crystal, space group, case, functional, remark, result
ordered TaW0.5Mo0.5Se4, "Pmm2, orthorhombic", -, DFT-LDA, doubtful, density of states within about 0.4 eV of the Fermi level 0.470 states/eV per atom
CuFeOS, Pm, -, DFT (PBEsol), -, density of states within about 0.4 eV of the Fermi level 0.522 states/eV per atom; largest spin moment on one atom 3.228 μB
Al10TiW, "P312, trigonal", -, DFT (PBE), doubtful, density of states within about 0.4 eV of the Fermi level 0.454 states/eV per atom; spin polarisation near the Fermi level -9.55 %; largest spin moment on one atom 0.373 μB
CoNiSi4, "R-3m, rhombohedral", "under biaxial strain of +2% in the (10-10) plane, other dimensions fixed", DFT-LDA, -, density of states within about 0.4 eV of the Fermi level 0.234 states/eV per atom